{"formula": "Pd₅ScCa₄", "sg": "P4/mmm, tetragonal", "xc": "r2SCAN meta-GGA", "unscreened intraband plasma energy [eV]": 4.45, "minimum Drude plasma frequency over polarization directions [eV]": 3.90, "lowest plasmon energy [eV]": 9.92, "quasi-static Q_LSPR (−ε_1/ε_2) at 633 nm": 1.2, "fraction of incident sunlight absorbed by an opaque specimen [%]": 32, "luminous transmittance of a 10 nm thick film [%]": 49}
{"formula": "Ta2AlB6", "sg": "P6/mmm", "xc": "r2SCAN meta-GGA", "unscreened intraband plasma energy [eV]": 6.14, "minimum Drude plasma frequency over polarization directions [eV]": 5.96, "quasi-static Q_LSPR (−ε_1/ε_2) at 633 nm": 0.01, "fraction of incident sunlight absorbed by an opaque specimen [%]": 38, "luminous transmittance of a 10 nm thick film [%]": 21, "spectral width of the hyperbolic regime [eV]": 0.00}